DFT results

PBEsol on r²SCAN+rVV10 geometries predicts that CaTiO3 perovskite with 1 Ca on Ti sites and 1 oxygen vacancy per 8 f.u. (lowest-energy config. found, stress = 0, SG P1, pseudocubic a ≤ b ≤ c) (remark: not checked against measurements) has a mean Born effective charge of O along a of -2.83 e, a mean Born effective charge of O along b of -2.71 e and a mean Born effective charge of O along c of -2.80 e. PBEsol on r²SCAN+rVV10 geometries predicts that TiO2 in the rutile structure with Y on 2 of the Ti sites and Cl on 2 of the O sites in 8 formula units (lowest arrangement found, stress-free, space group Imma, the ideal rutile cell's axes a ≤ b) (remark: not checked against measurements) has a mean Born effective charge of O along a of -2.82 e, a mean Born effective charge of O along b of -2.82 e, a mean Born effective charge of O along c of -3.18 e, a mean Born effective charge of Cl along a of -1.27 e, a mean Born effective charge of Cl along b of -1.27 e and a mean Born effective charge of Cl along c of -1.63 e. PBEsol on r²SCAN+rVV10 geometries gives an anatase cell of 8 TiO2 units with lanthanum replacing 2 of the titanium atoms and 2 H in the interstices (minimum-energy configuration among those examined, no residual stress, sp. gr. P-1, anatase parent-cell axes (a ≤ b)) (remark: not checked against measurements; the anatase cell is partly reconstructed) a mean Born effective charge of O along a of -2.83 e, a mean Born effective charge of O along b of -2.62 e, a mean Born effective charge of O along c of -2.38 e, a mean Born effective charge of H along a of 0.55 e, a mean Born effective charge of H along b of 0.45 e and a mean Born effective charge of H along c of 0.31 e. PBEsol on r²SCAN+rVV10 geometries predicts that BaTiO3 with the perovskite structure (epitaxial (001) film, 0% in-plane biaxial strain, R3m symmetry, axes a_pc ≤ b_pc) (remark: not checked against measurements) has a mean Born effective charge of O along a of -3.00 e, a mean Born effective charge of O along b of -3.00 e and a mean Born effective charge of O along c of -3.00 e.